Within DFT-PBEsol, Sc3N (R-3c) is found to have a mean atomic volume of 17.5 Å^3/atom. CNbV (P2_1/m, monoclinic) was studied in DFT-HSE06, where its DOS within ~0.2 eV of EF equals 0.243 states/eV per atom.